Calculated properties

## AsGa, vacancy on the As sublattice, q = +3, n_def = 1 × 10²⁰ cm⁻³, no scattering by free carriers
r²SCAN + T-matrix and Boltzmann transport results
remark: this method missed its lab check on dopants that give free carriers; the defect's scattering is probably a little low; a lower structure may have been missed; this charge state may not be the stable one
mean phonon-defect scattering rate τ⁻¹ at a frequency of 0.5 THz: 0.31 ns⁻¹
mean phonon-defect scattering rate τ⁻¹ at a frequency of 1 THz: 6.3 ns⁻¹
mean phonon-defect scattering rate τ⁻¹ at a frequency of 1.5 THz: 47 ns⁻¹
mean phonon-defect scattering rate τ⁻¹ at a frequency of 2 THz: 130 ns⁻¹
mean phonon-defect scattering rate τ⁻¹ at a frequency of 3 THz: 110 ns⁻¹
mean phonon-defect scattering rate τ⁻¹ at a frequency of 4 THz: 34 ns⁻¹

## cubic BAs (space group F-43m), Sb on B's site, charge +2, no free-carrier scattering, 1e20 defects/cm³
HSE06 (partly with r²SCAN force constants) + T-matrix and Boltzmann transport results
remark: the same calculation in r2SCAN missed its lab check on dopants that give free carriers; from a small supercell, whose images affect the defect strongly
mean phonon-defect scattering rate τ⁻¹ at a frequency of 1.5 THz: 0.87 ns⁻¹
mean phonon-defect scattering rate τ⁻¹ at a frequency of 2 THz: 4.4 ns⁻¹
mean phonon-defect scattering rate τ⁻¹ at a frequency of 3 THz: 240 ns⁻¹
mean phonon-defect scattering rate τ⁻¹ at a frequency of 4 THz: 73 ns⁻¹
mean phonon-defect scattering rate τ⁻¹ at a frequency of 6 THz: 63 ns⁻¹
mean phonon-defect scattering rate τ⁻¹ at a frequency of 8 THz: 40 ns⁻¹

## GaInO4Zn (space group R3m), Ti incorporated on the Ga sublattice, ordered structure, +1 charge state, defect concentration 1×10²⁰ cm⁻³, electron-phonon scattering neglected
PBEsol (partly with r²SCAN force constants) + T-matrix and Boltzmann transport results
remark: the same calculation in r2SCAN missed its lab check on dopants that give free carriers; the defect's scattering is probably a little low; the real, disordered material conducts heat much less well
mean phonon-defect scattering rate τ⁻¹ at a frequency of 0.5 THz: 0.0052 ns⁻¹
mean phonon-defect scattering rate τ⁻¹ at a frequency of 1 THz: 0.071 ns⁻¹
mean phonon-defect scattering rate τ⁻¹ at a frequency of 1.5 THz: 0.32 ns⁻¹
mean phonon-defect scattering rate τ⁻¹ at a frequency of 2 THz: 1.1 ns⁻¹
mean phonon-defect scattering rate τ⁻¹ at a frequency of 3 THz: 20 ns⁻¹
mean phonon-defect scattering rate τ⁻¹ at a frequency of 4 THz: 16 ns⁻¹

## InP, Cl incorporated on the P sublattice, q = +2, n_def = 1 × 10²⁰ cm⁻³, no scattering by free carriers
PBEsol (partly with r²SCAN force constants) + T-matrix and Boltzmann transport results
remark: the same calculation in r2SCAN missed its lab check on dopants that give free carriers; the defect's scattering is probably a little low
mean phonon-defect scattering rate τ⁻¹ at a frequency of 0.5 THz: 0.11 ns⁻¹
mean phonon-defect scattering rate τ⁻¹ at a frequency of 1 THz: 3.6 ns⁻¹
mean phonon-defect scattering rate τ⁻¹ at a frequency of 1.5 THz: 47 ns⁻¹
mean phonon-defect scattering rate τ⁻¹ at a frequency of 2 THz: 49 ns⁻¹
mean phonon-defect scattering rate τ⁻¹ at a frequency of 3 THz: 150 ns⁻¹

## alpha-Al2O3 (space group R-3c), Ca incorporated on the Al sublattice, q = -1, n_def = 1 × 10²⁰ cm⁻³, no scattering by free carriers
HSE06 (partly with r²SCAN force constants) + T-matrix and Boltzmann transport results
remark: the same calculation in r2SCAN missed its lab check on dopants that give free carriers; the defect's scattering is probably a little low
mean phonon-defect scattering rate τ⁻¹ at a frequency of 2 THz: 0.55 ns⁻¹
mean phonon-defect scattering rate τ⁻¹ at a frequency of 3 THz: 3.4 ns⁻¹
mean phonon-defect scattering rate τ⁻¹ at a frequency of 4 THz: 18 ns⁻¹
mean phonon-defect scattering rate τ⁻¹ at a frequency of 6 THz: 150 ns⁻¹
mean phonon-defect scattering rate τ⁻¹ at a frequency of 8 THz: 120 ns⁻¹
mean phonon-defect scattering rate τ⁻¹ at a frequency of 12 THz: 160 ns⁻¹

## B3 AlP, Zn incorporated on the Al sublattice, q = -1, n_def = 1 × 10²⁰ cm⁻³, no scattering by free carriers
r²SCAN + T-matrix and Boltzmann transport results
remark: this method missed its lab check on dopants that give free carriers; the defect's scattering is probably a little low
mean phonon-defect scattering rate τ⁻¹ at a frequency of 1 THz: 0.093 ns⁻¹
mean phonon-defect scattering rate τ⁻¹ at a frequency of 1.5 THz: 0.70 ns⁻¹
mean phonon-defect scattering rate τ⁻¹ at a frequency of 2 THz: 4.3 ns⁻¹
mean phonon-defect scattering rate τ⁻¹ at a frequency of 3 THz: 170 ns⁻¹
mean phonon-defect scattering rate τ⁻¹ at a frequency of 4 THz: 77 ns⁻¹
mean phonon-defect scattering rate τ⁻¹ at a frequency of 6 THz: 67 ns⁻¹

## baddeleyite-type HfO2, Zr incorporated on the Hf sublattice, neutral defects at 1e20 cm⁻³
r²SCAN + T-matrix and Boltzmann transport results
remark: this method missed its lab check; the host's anharmonic force constants fit less well than usual
mean phonon-defect scattering rate τ⁻¹ at a frequency of 1.5 THz: 0.28 ns⁻¹
mean phonon-defect scattering rate τ⁻¹ at a frequency of 2 THz: 0.90 ns⁻¹
mean phonon-defect scattering rate τ⁻¹ at a frequency of 3 THz: 5.9 ns⁻¹
mean phonon-defect scattering rate τ⁻¹ at a frequency of 4 THz: 24 ns⁻¹
mean phonon-defect scattering rate τ⁻¹ at a frequency of 6 THz: 38 ns⁻¹
mean phonon-defect scattering rate τ⁻¹ at a frequency of 8 THz: 49 ns⁻¹

## AsIn, Al incorporated on the In sublattice, neutral defects at 1e20 cm⁻³
PBEsol (partly with r²SCAN force constants) + T-matrix and Boltzmann transport results
remark: the same calculation in r2SCAN missed its lab check; the host's gap nearly or wholly closes in this functional
mean phonon-defect scattering rate τ⁻¹ at a frequency of 0.5 THz: 0.059 ns⁻¹
mean phonon-defect scattering rate τ⁻¹ at a frequency of 1 THz: 1.7 ns⁻¹
mean phonon-defect scattering rate τ⁻¹ at a frequency of 1.5 THz: 21 ns⁻¹
mean phonon-defect scattering rate τ⁻¹ at a frequency of 2 THz: 48 ns⁻¹

## 3C-CSi, Ru incorporated on the Si sublattice, neutral defects at 1e20 cm⁻³
PBEsol (partly with r²SCAN force constants) + T-matrix and Boltzmann transport results
remark: the same calculation in r2SCAN missed its lab check; from a small supercell, whose images affect the defect strongly
mean phonon-defect scattering rate τ⁻¹ at a frequency of 2 THz: 0.92 ns⁻¹
mean phonon-defect scattering rate τ⁻¹ at a frequency of 3 THz: 14 ns⁻¹
mean phonon-defect scattering rate τ⁻¹ at a frequency of 4 THz: 530 ns⁻¹
mean phonon-defect scattering rate τ⁻¹ at a frequency of 6 THz: 63 ns⁻¹
mean phonon-defect scattering rate τ⁻¹ at a frequency of 8 THz: 78 ns⁻¹
mean phonon-defect scattering rate τ⁻¹ at a frequency of 12 THz: 84 ns⁻¹

## cubic BN, F interstitial, q = -1, n_def = 1 × 10²⁰ cm⁻³, no scattering by free carriers
PBEsol (partly with r²SCAN force constants) + T-matrix and Boltzmann transport results
remark: the same calculation in r2SCAN missed its lab check on dopants that give free carriers; the defect's scattering is probably a little low
mean phonon-defect scattering rate τ⁻¹ at a frequency of 3 THz: 0.56 ns⁻¹
mean phonon-defect scattering rate τ⁻¹ at a frequency of 4 THz: 1.9 ns⁻¹
mean phonon-defect scattering rate τ⁻¹ at a frequency of 6 THz: 13 ns⁻¹
mean phonon-defect scattering rate τ⁻¹ at a frequency of 8 THz: 280 ns⁻¹
mean phonon-defect scattering rate τ⁻¹ at a frequency of 12 THz: 130 ns⁻¹
mean phonon-defect scattering rate τ⁻¹ at a frequency of 16 THz: 170 ns⁻¹

## zinc-blende Ge0.5Si0.5, Ni incorporated on the Ge sublattice, ordered approximant, 1×10²⁶ neutral defects/m³
r²SCAN + T-matrix and Boltzmann transport results
remark: this method missed its lab check; rough, as its electronic state depends on the k-points; the real, disordered material conducts heat much less well
mean phonon-defect scattering rate τ⁻¹ at a frequency of 0.5 THz: 1.3 ns⁻¹
mean phonon-defect scattering rate τ⁻¹ at a frequency of 1 THz: 170 ns⁻¹
mean phonon-defect scattering rate τ⁻¹ at a frequency of 1.5 THz: 150 ns⁻¹
mean phonon-defect scattering rate τ⁻¹ at a frequency of 2 THz: 130 ns⁻¹
mean phonon-defect scattering rate τ⁻¹ at a frequency of 3 THz: 76 ns⁻¹
mean phonon-defect scattering rate τ⁻¹ at a frequency of 4 THz: 91 ns⁻¹

## beta-Ga2O3 (space group C2/m), As on O's site, threefold (two tetrahedral Ga neighbors) O site, charge +1, no free-carrier scattering, 1e20 defects/cm³
PBEsol (partly with r²SCAN force constants) + T-matrix and Boltzmann transport results
remark: the same calculation in r2SCAN missed its lab check on dopants that give free carriers; the defect's scattering is probably a little low; the longest shear waves are probably too slow
mean phonon-defect scattering rate τ⁻¹ at a frequency of 1 THz: 0.69 ns⁻¹

## diamond cubic Si (space group Fd-3m), Bi on Si's site, charge +1, no free-carrier scattering, 1e20 defects/cm³
PBEsol (partly with r²SCAN force constants) + T-matrix and Boltzmann transport results
remark: the same calculation in r2SCAN missed its lab check on dopants that give free carriers; from a small supercell, whose images affect the defect strongly
mean phonon-defect scattering rate τ⁻¹ at a frequency of 1 THz: 2.5 ns⁻¹
mean phonon-defect scattering rate τ⁻¹ at a frequency of 1.5 THz: 58 ns⁻¹
mean phonon-defect scattering rate τ⁻¹ at a frequency of 2 THz: 560 ns⁻¹
mean phonon-defect scattering rate τ⁻¹ at a frequency of 3 THz: 42 ns⁻¹
mean phonon-defect scattering rate τ⁻¹ at a frequency of 4 THz: 57 ns⁻¹
mean phonon-defect scattering rate τ⁻¹ at a frequency of 6 THz: 73 ns⁻¹

## rutile SnO2 (space group P42/mnm), C on Sn's site, neutral, C relaxed off the site, like an interstitial beside a vacancy, 1e20 defects/cm³
PBEsol (partly with r²SCAN force constants) + T-matrix and Boltzmann transport results
remark: the same calculation in r2SCAN missed its lab check
mean phonon-defect scattering rate τ⁻¹ at a frequency of 1.5 THz: 10 ns⁻¹
mean phonon-defect scattering rate τ⁻¹ at a frequency of 2 THz: 45 ns⁻¹
mean phonon-defect scattering rate τ⁻¹ at a frequency of 3 THz: 130 ns⁻¹
mean phonon-defect scattering rate τ⁻¹ at a frequency of 4 THz: 160 ns⁻¹
mean phonon-defect scattering rate τ⁻¹ at a frequency of 6 THz: 170 ns⁻¹
mean phonon-defect scattering rate τ⁻¹ at a frequency of 8 THz: 150 ns⁻¹

## GaSb, B incorporated on the Ga sublattice, neutral defects at 1e20 cm⁻³
r²SCAN + T-matrix and Boltzmann transport results
remark: this method missed its lab check
mean phonon-defect scattering rate τ⁻¹ at a frequency of 0.5 THz: 0.037 ns⁻¹
mean phonon-defect scattering rate τ⁻¹ at a frequency of 1 THz: 0.87 ns⁻¹
mean phonon-defect scattering rate τ⁻¹ at a frequency of 1.5 THz: 15 ns⁻¹
mean phonon-defect scattering rate τ⁻¹ at a frequency of 2 THz: 59 ns⁻¹
mean phonon-defect scattering rate τ⁻¹ at a frequency of 3 THz: 33 ns⁻¹

## MgO, Al incorporated on the Mg sublattice, q = +1, n_def = 1 × 10²⁰ cm⁻³, no scattering by free carriers
PBEsol (partly with r²SCAN force constants) + T-matrix and Boltzmann transport results
remark: the same calculation in r2SCAN missed its lab check on dopants that give free carriers; the defect's scattering is probably a little low
mean phonon-defect scattering rate τ⁻¹ at a frequency of 2 THz: 0.069 ns⁻¹
mean phonon-defect scattering rate τ⁻¹ at a frequency of 3 THz: 0.34 ns⁻¹
mean phonon-defect scattering rate τ⁻¹ at a frequency of 4 THz: 1.2 ns⁻¹
mean phonon-defect scattering rate τ⁻¹ at a frequency of 6 THz: 17 ns⁻¹
mean phonon-defect scattering rate τ⁻¹ at a frequency of 8 THz: 62 ns⁻¹
mean phonon-defect scattering rate τ⁻¹ at a frequency of 12 THz: 70 ns⁻¹

## OZn, vacancy on the Zn sublattice, q = -2, n_def = 1 × 10²⁰ cm⁻³, no scattering by free carriers
r²SCAN + T-matrix and Boltzmann transport results
remark: this method missed its lab check on dopants that give free carriers; the defect's scattering is probably a little low; a lower structure may have been missed; this charge state may not be the stable one; rough, as an atom is too loosely held to be harmonic
mean phonon-defect scattering rate τ⁻¹ at a frequency of 1.5 THz: 110 ns⁻¹
mean phonon-defect scattering rate τ⁻¹ at a frequency of 2 THz: 46 ns⁻¹
mean phonon-defect scattering rate τ⁻¹ at a frequency of 3 THz: 88 ns⁻¹
mean phonon-defect scattering rate τ⁻¹ at a frequency of 4 THz: 87 ns⁻¹

## AlAs, Si incorporated on the Al sublattice, q = +1, n_def = 1 × 10²⁰ cm⁻³, no scattering by free carriers
PBEsol (partly with r²SCAN force constants) + T-matrix and Boltzmann transport results
remark: the same calculation in r2SCAN missed its lab check on dopants that give free carriers; the defect's scattering is probably a little low
mean phonon-defect scattering rate τ⁻¹ at a frequency of 0.5 THz: 0.0023 ns⁻¹
mean phonon-defect scattering rate τ⁻¹ at a frequency of 1 THz: 0.045 ns⁻¹
mean phonon-defect scattering rate τ⁻¹ at a frequency of 1.5 THz: 0.36 ns⁻¹
mean phonon-defect scattering rate τ⁻¹ at a frequency of 2 THz: 3.6 ns⁻¹
mean phonon-defect scattering rate τ⁻¹ at a frequency of 3 THz: 27 ns⁻¹
mean phonon-defect scattering rate τ⁻¹ at a frequency of 4 THz: 41 ns⁻¹

## rutile GeO2, vacancy on the Ge sublattice, q = -4, n_def = 1 × 10²⁰ cm⁻³, no scattering by free carriers
HSE06 (partly with r²SCAN force constants) + T-matrix and Boltzmann transport results
remark: the same calculation in r2SCAN missed its lab check on dopants that give free carriers; the defect's scattering is probably a little low; the change in the bonds probably reaches beyond the atoms calculated; a lower structure may have been missed; this charge state may not be the stable one
mean phonon-defect scattering rate τ⁻¹ at a frequency of 1.5 THz: 1.5 ns⁻¹
mean phonon-defect scattering rate τ⁻¹ at a frequency of 2 THz: 4.4 ns⁻¹
mean phonon-defect scattering rate τ⁻¹ at a frequency of 3 THz: 25 ns⁻¹
mean phonon-defect scattering rate τ⁻¹ at a frequency of 4 THz: 120 ns⁻¹
mean phonon-defect scattering rate τ⁻¹ at a frequency of 6 THz: 180 ns⁻¹
mean phonon-defect scattering rate τ⁻¹ at a frequency of 8 THz: 230 ns⁻¹

## wurtzite GaN (space group P63mc), Mg on Ga's site, charge -1, no free-carrier scattering, 1e20 defects/cm³
HSE06 (partly with r²SCAN force constants) + T-matrix and Boltzmann transport results
remark: the same calculation in r2SCAN missed its lab check on dopants that give free carriers; the defect's scattering is probably a little low
mean phonon-defect scattering rate τ⁻¹ at a frequency of 1 THz: 0.035 ns⁻¹
mean phonon-defect scattering rate τ⁻¹ at a frequency of 1.5 THz: 0.17 ns⁻¹
mean phonon-defect scattering rate τ⁻¹ at a frequency of 2 THz: 0.51 ns⁻¹
mean phonon-defect scattering rate τ⁻¹ at a frequency of 3 THz: 2.4 ns⁻¹
mean phonon-defect scattering rate τ⁻¹ at a frequency of 4 THz: 7.5 ns⁻¹
mean phonon-defect scattering rate τ⁻¹ at a frequency of 6 THz: 33 ns⁻¹

## zinc-blende BP (space group F-43m), Mo on B's site, charge +1, 2 unpaired electrons, no free-carrier scattering, 1e20 defects/cm³
PBEsol (partly with r²SCAN force constants) + T-matrix and Boltzmann transport results
remark: the same calculation in r2SCAN missed its lab check on dopants that give free carriers; leaves out scattering by the defect's spin or reorientation; from a small supercell, whose images affect the defect strongly
mean phonon-defect scattering rate τ⁻¹ at a frequency of 1.5 THz: 0.82 ns⁻¹
mean phonon-defect scattering rate τ⁻¹ at a frequency of 2 THz: 5.1 ns⁻¹
mean phonon-defect scattering rate τ⁻¹ at a frequency of 3 THz: 630 ns⁻¹
mean phonon-defect scattering rate τ⁻¹ at a frequency of 4 THz: 41 ns⁻¹
mean phonon-defect scattering rate τ⁻¹ at a frequency of 6 THz: 150 ns⁻¹
mean phonon-defect scattering rate τ⁻¹ at a frequency of 8 THz: 160 ns⁻¹

## C (space group Fd-3m), interstitial Si, charge -1, 1 unpaired electron, no free-carrier scattering, 1e20 defects/cm³
PBEsol (partly with r²SCAN force constants) + T-matrix and Boltzmann transport results
remark: the same calculation in r2SCAN missed its lab check on dopants that give free carriers; leaves out scattering by the defect's spin or reorientation; from a small supercell, whose images affect the defect strongly
mean phonon-defect scattering rate τ⁻¹ at a frequency of 4 THz: 2.4 ns⁻¹
mean phonon-defect scattering rate τ⁻¹ at a frequency of 6 THz: 180 ns⁻¹
mean phonon-defect scattering rate τ⁻¹ at a frequency of 8 THz: 36 ns⁻¹
mean phonon-defect scattering rate τ⁻¹ at a frequency of 12 THz: 250 ns⁻¹
mean phonon-defect scattering rate τ⁻¹ at a frequency of 16 THz: 210 ns⁻¹
mean phonon-defect scattering rate τ⁻¹ at a frequency of 24 THz: 140 ns⁻¹

## AlSb, C incorporated on the Sb sublattice, q = -1, n_def = 1 × 10²⁰ cm⁻³, no scattering by free carriers
r²SCAN + T-matrix and Boltzmann transport results
remark: this method missed its lab check on dopants that give free carriers; the defect's scattering is probably a little low
mean phonon-defect scattering rate τ⁻¹ at a frequency of 0.5 THz: 0.075 ns⁻¹
mean phonon-defect scattering rate τ⁻¹ at a frequency of 1 THz: 1.5 ns⁻¹
mean phonon-defect scattering rate τ⁻¹ at a frequency of 1.5 THz: 13 ns⁻¹
mean phonon-defect scattering rate τ⁻¹ at a frequency of 2 THz: 52 ns⁻¹
mean phonon-defect scattering rate τ⁻¹ at a frequency of 3 THz: 150 ns⁻¹

## AlN, Sr incorporated on the Al sublattice, q = -1, n_def = 1 × 10²⁰ cm⁻³, no scattering by free carriers
r²SCAN + T-matrix and Boltzmann transport results
remark: this method missed its lab check on dopants that give free carriers; the defect's scattering is probably a little low
mean phonon-defect scattering rate τ⁻¹ at a frequency of 2 THz: 5.0 ns⁻¹
mean phonon-defect scattering rate τ⁻¹ at a frequency of 3 THz: 370 ns⁻¹
mean phonon-defect scattering rate τ⁻¹ at a frequency of 4 THz: 200 ns⁻¹
mean phonon-defect scattering rate τ⁻¹ at a frequency of 6 THz: 100 ns⁻¹
mean phonon-defect scattering rate τ⁻¹ at a frequency of 8 THz: 120 ns⁻¹
mean phonon-defect scattering rate τ⁻¹ at a frequency of 12 THz: 110 ns⁻¹

## cubic In2O3, vacancy on the O sublattice, neutral defects at 1e20 cm⁻³
HSE06 (partly with r²SCAN force constants) + T-matrix and Boltzmann transport results
remark: the same calculation in r2SCAN missed its lab check; a lower structure may have been missed; this charge state may not be the stable one
mean phonon-defect scattering rate τ⁻¹ at a frequency of 0.5 THz: 0.081 ns⁻¹
mean phonon-defect scattering rate τ⁻¹ at a frequency of 1 THz: 1.6 ns⁻¹
mean phonon-defect scattering rate τ⁻¹ at a frequency of 1.5 THz: 16 ns⁻¹
mean phonon-defect scattering rate τ⁻¹ at a frequency of 2 THz: 130 ns⁻¹
mean phonon-defect scattering rate τ⁻¹ at a frequency of 3 THz: 76 ns⁻¹
mean phonon-defect scattering rate τ⁻¹ at a frequency of 4 THz: 60 ns⁻¹